Crystal; Theory; Remark; Log10 of the forward rate constant in s⁻¹ (200 °C); Log10 of the forward rate constant in s⁻¹ (300 °C); Log10 of the forward rate constant in s⁻¹ (400 °C); Log10 of the backward rate constant in s⁻¹ (300 °C, per site at unit coverages); Log10 of the reaction probability per collision from the gas (300 °C)
reaction MoH2(EtCp)2* → MoH(EtCp)2* + H* on Mo(110); harmonic transition-state theory on r²SCAN+rVV10//rev-vdW-DF2; "the same calculation in rev-vdW-DF2 missed its lab check on barriers; it probably has a faster way to split"; 11.8; 12.1; 12.3; 9.5; 0.0